rigid-ion Morse (force field) predicts that LiAlSiGeO6 in P2, no. 3 ((010)-plane biaxial strain: +1%) has an energy relative to the unstrained cell of 0.950 meV/atom and a mean in-plane stress, positive in tension of 1.080 GPa. GGA-PBEsol gives Hg4Zn3Se2Te5 in R3m, no. 160 ([1-100], [0001] shear strain component = +3%) an energy relative to the unstrained cell of 1.317 meV/atom and a shear stress of 0.472 GPa. GAM gives Zn2Hg2SSe3 in P3m1, no. 156 ((0001)-plane biaxial strain: +0.8%) an energy relative to the unstrained cell of 0.682 meV/atom and a mean in-plane stress, positive in tension of 0.616 GPa. MACE-MPA-0 (machine-learned potential) gives V2CoGa in Immm (+1.12% shear strain between [001] and [010]) (remark: doubtful: it relaxed to a cell whose proportions differ from the given one's by over 8%) an energy relative to the unstrained cell of 0.443 meV/atom and a shear stress of 0.996 GPa. GGA-PBEsol gives Ag4Al3 in I4mm (+1.2% biaxial strain in the (001) plane) an energy relative to the unstrained cell of 1.727 meV/atom and a mean in-plane stress, positive in tension of 1.009 GPa. r²SCAN predicts that Ba2YNbO6 (BYNO) in Fm-3m, no. 225 ((001)-plane biaxial strain: +1.6%) has an energy relative to the unstrained cell of 7.083 meV/atom and a mean in-plane stress, positive in tension of 4.834 GPa. MACE-MPA-0 (machine-learned potential) predicts that Hf2Ir2Co2GaAl in P-4m2, no. 115 ((001)-plane biaxial strain: -1.6%) has an energy relative to the unstrained cell of 2.045 meV/atom and a mean in-plane stress, positive in tension of -1.194 GPa. GGA-PBEsol gives LiF2H in R-3m, no. 166 ((11-20) in-plane biaxial strain of +4.5%, no out-of-plane cell relaxation) an energy relative to the unstrained cell of 15.71 meV/atom and a mean in-plane stress, positive in tension of 5.964 GPa. GGA-PBEsol predicts that a 2D slab of Sn2SeTe (biaxially strained in plane by -2.4%) has an energy relative to the unstrained cell of 12.71 meV/atom and a mean in-plane stress, positive in tension of -3.750 N/m. PET-MAD-S 1.6 (machine-learned potential) predicts that Cu2HgPbSe2Te2 in C2, no. 5 (uniaxial strain ε = -1% along [001]) has an energy relative to the unstrained cell of 0.225 meV/atom and a uniaxial stress, positive in tension of -0.257 GPa. MACE-MPA-0 (machine-learned potential) predicts that YFeB in P4/nmm, no. 129 ((001) in-plane biaxial strain of +3%, no out-of-plane cell relaxation) has an energy relative to the unstrained cell of 14.72 meV/atom and a mean in-plane stress, positive in tension of 4.780 GPa. GGA-PBEsol predicts that SrSbS4 in P-1, no. 2 ((001)-plane biaxial strain: +3%) has an energy relative to the unstrained cell of 4.844 meV/atom and a mean in-plane stress, positive in tension of 0.885 GPa. r²SCAN gives In4GaSb2As3 in Cm, no. 8 ((100)-plane biaxial strain: +0.5%) an energy relative to the unstrained cell of 0.472 meV/atom and a mean in-plane stress, positive in tension of 0.529 GPa. PET-OMat-S (machine-learned potential) gives D0a MoNi3 ((010)-plane biaxial strain: -2.4%) an energy relative to the unstrained cell of 17.39 meV/atom and a mean in-plane stress, positive in tension of -9.708 GPa. r²SCAN gives Pb7STe6 in C2/m, no. 12 ((001)-plane biaxial strain: +1%) an energy relative to the unstrained cell of 1.683 meV/atom and a mean in-plane stress, positive in tension of 0.809 GPa. SevenNet-l3i5 (machine-learned potential) predicts that TiRh7 in Fm-3m (+1% biaxial strain in the (110) plane) has an energy relative to the unstrained cell of 3.627 meV/atom and a mean in-plane stress, positive in tension of 4.014 GPa. r²SCAN predicts that wurtzite indium arsenide ((10-10)-plane biaxial strain: +0.8%) has an energy relative to the unstrained cell of 1.200 meV/atom and a mean in-plane stress, positive in tension of 0.866 GPa. SevenNet-l3i5 (machine-learned potential) predicts that CoPt in P-3m1 (-0.5% biaxial strain in the (0001) plane) (remark: doubtful: it relaxed to a cell whose proportions differ from the given one's by over 8%) has an energy relative to the unstrained cell of 1.309 meV/atom and a mean in-plane stress, positive in tension of -3.087 GPa. GGA-PBEsol predicts that Zr2MoGe2 in P4/mbm, no. 127 ((100)-plane biaxial strain: +2%) has an energy relative to the unstrained cell of 9.370 meV/atom and a mean in-plane stress, positive in tension of 4.408 GPa. r²SCAN gives Ti3Al (trititanium aluminide) in P63/mmc, no. 194 ((10-10) in-plane biaxial strain of +2.4%, no out-of-plane cell relaxation) an energy relative to the unstrained cell of 16.18 meV/atom and a mean in-plane stress, positive in tension of 6.247 GPa. DFT-LDA gives HfZrI4Cl2 in C2 (+1% biaxial strain in the (001) plane) an energy relative to the unstrained cell of 0.259 meV/atom and a mean in-plane stress, positive in tension of 0.236 GPa. MACE-MPA-0 (machine-learned potential) gives KBa2BiO5 in Immm (-1% biaxial strain in the (010) plane) an energy relative to the unstrained cell of 1.835 meV/atom and a mean in-plane stress, positive in tension of -1.497 GPa. PET-MAD-S 1.6 (machine-learned potential) predicts that MgRuIn in Amm2 (-3.6% biaxial strain in the (001) plane) has an energy relative to the unstrained cell of 32.64 meV/atom and a mean in-plane stress, positive in tension of -8.997 GPa. EAM (force field) predicts that WAu4 in I4/m, no. 87 (uniaxial strain ε = +2% along [100]) has an energy relative to the unstrained cell of 1.034 meV/atom and a uniaxial stress, positive in tension of 0.984 GPa.